DFT results

LiLa2O3 in #71 was studied in PBEsol, where its formation energy equals -2.89 eV/atom.
Within r2SCAN, AgGa2Si2As5 in P21 is found to have a formation energy of -0.20 eV/atom.
Within r2SCAN, Cs2NaFeF6 in #225 is found to have a formation energy of -2.94 eV/atom.
Gd3AsO3 in #12 was studied in r2SCAN, where its formation energy equals -3.10 eV/atom.